Crystal	Symmetry	Method	Result
Ba₄Nb₄O₁₁	P4/mmm, No. 123	r2SCAN	volume per atom 14.6 Å3/atom
BaPdSb	P6₃/mmc, No. 194	r2SCAN	magnetization M 0.00 μB per atom